Computed values

[r2SCAN ΔSCF] amorphous In-Ga-Zn-O (In:Ga:Zn = 2:1:2), O atom (of a hydroxyl; neighbours Zn at 1.96 Å (which has 3 O), Ga at 1.96 Å (5 O), Zn at 2.24 Å (5 O); H at 1.004 Å; 1.0 Å from the defect) at interstitial H (charge -1; as a hydroxyl; nearest metals Ga at 2.4 Å, Zn at 2.4 Å, Zn at 2.6 Å, Zn at 2.7 Å and Zn at 2.9 Å) (remark: a learned potential made the glass; metals trap two of the electrons, and in HSE06 such forms are almost never as stable as charge +1; includes a lasting rearrangement of the glass; without the cell's charged background, about 0.2 eV higher per unit of positive charge): core-level O 1s binding-energy shift (relative to its element's mean in the defect-free film) = 0.70 eV
[HSE06 ΔSCF on r2SCAN geometries] amorphous In-Ga-Zn-O (In:Ga:Zn = 1:2:1), O atom (neighbours Ga at 1.87 Å (which has 5 O), Zn at 1.92 Å (4 O), In at 2.04 Å (5 O); 2.71 Å from the defect) at an O vacancy (charge 0; the missing O was bonded to 1 In and 2 Ga; nearest metals In at 1.6 Å, Ga at 1.7 Å, Ga at 2.1 Å, Ga at 3.5 Å and Ga at 3.7 Å) (remark: not checked against measurements; a learned potential made the glass): core-level O 1s binding-energy shift (relative to its element's mean in the defect-free film) = -0.69 eV
[r2SCAN ΔSCF] low-density amorphous InGaZnO₄ (4.75 g/cm³), O atom (neighbours Ga at 1.91 Å (which has 4 O), In at 2.14 Å (5 O), Zn at 2.20 Å (3 O), In at 2.21 Å (4 O); 2.54 Å from the defect) at an O vacancy holding one H (charge +1; as H on metal; the missing O was bonded to 1 In, 1 Ga and 2 Zn; nearest metals Zn at 1.7 Å, Zn at 1.9 Å, Ga at 2.2 Å, In at 2.5 Å and Zn at 3.1 Å) (remark: not checked against measurements; a learned potential made the glass; without the cell's charged background, about 0.2 eV higher per unit of positive charge): core-level O 1s binding-energy shift (relative to its element's mean in the defect-free film) = 0.80 eV
[PBEsol ΔSCF on r2SCAN geometries] hexagonal lanthana, defect pair of a native oxygen interstitial and hydrogen at an interstitial site (Oᵢ–Hᵢ), charge +1, on the O site with 6 La at 2.73 Å, atom: O with 1 O at 1.47 Å and 4 La at 2.46 to 3.13 Å, bonded to the defect's own O (remark: such values missed their lab check): core-level O 1s binding-energy shift (relative to the same site in the perfect crystal) = 2.91 eV, core-level O 1s binding-energy shift (relative to the mean over O's sites in the perfect crystal) = 2.65 eV
[RPBE ΔSCF on r2SCAN+rVV10 geometries] bare C54-TiSi2(001), O atom (in CO; bonded to C, and to Ti of the surface) of reacted CoCp(CO)2 (split into C5H5Co (on Si and Ti), CO (on Ti) and CO (on Si and Ti)), coverage 0.64 per nm² (remark: not checked against measurements; the thin slab distorts; the surface is metastable, as it has a lower form; other products may be lower): core-level O 1s binding-energy shift (relative to O bonded to C in gaseous CoCp(CO)2, after adding the adsorbate-free surface's work function) = -4.61 eV
[HSE06 ΔSCF on r2SCAN geometries] amorphous In-Ga-Zn-O (In:Ga:Zn = 5:1:6), O atom (neighbours Ga at 1.86 Å (which has 4 O), Zn at 2.03 Å (3 O), In at 2.15 Å (6 O), Zn at 2.45 Å (5 O); 3.5 Å from the defect) at an O vacancy holding one H (charge -1; as H on metal; the missing O was bonded to 2 In and 2 Zn; nearest metals Zn at 1.8 Å, In at 2.0 Å, Zn at 2.3 Å, In at 2.7 Å and In at 3.7 Å) (remark: not checked against measurements; a learned potential made the glass; it may ionize in a larger cell; metals trap two of the electrons, and in HSE06 such forms are almost never as stable as charge +1; without the cell's charged background, about 0.2 eV higher per unit of positive charge): core-level O 1s binding-energy shift (relative to its element's mean in the defect-free film) = -0.51 eV
[r2SCAN ΔSCF] In-Zn-O in the amorphous phase (In:Zn at. ratio 1:5), O atom (neighbours Zn at 1.91 Å (which has 4 O), Zn at 2.00 Å (4 O), Zn at 2.01 Å (4 O), Zn at 2.05 Å (4 O)), defect-free quenched configuration #2 (remark: not checked against measurements; a learned potential made the glass): core-level O 1s binding-energy shift (relative to its element's mean in the defect-free film) = -0.21 eV
[HSE06 ΔSCF] a-HfO₂/a-SiO₂ stack, O atom (bonded to 1 H at 0.98 Å and 2 Si at 1.77 to 1.78 Å; bonded to the added H; 5.8 Å into the amorphous SiO2 from the interface) at interstitial H (charge +1; 5.7 Å into the amorphous SiO2 from the interface) in a stack (remark: atoms' shifts narrowly missed their lab check; one small model of the interface): core-level O 1s binding-energy shift (relative to the same atom without the defect) = 3.72 eV